Computed values

ZrCu2Zn intermetallic (space group Fm-3m), r2SCAN structure by LAK → ρλ at constant λ 15.4 ×10⁻¹⁶ Ω m²
Pd2Al intermetallic (space group Pnma), r2SCAN structure, axes b < a < c by r2SCAN + spin-orbit coupling → ρλ along the a axis at constant λ 20.1 ×10⁻¹⁶ Ω m², (ρ₀λ)_b, constant mean free path 11.2 ×10⁻¹⁶ Ω m², resistivity–mean free path product for transport along c, constant-λ approximation 10.8 ×10⁻¹⁶ Ω m², ratio λ/⟨σ⟩ of mean free path to direction-averaged conductivity (constant λ) 12.9 ×10⁻¹⁶ Ω m²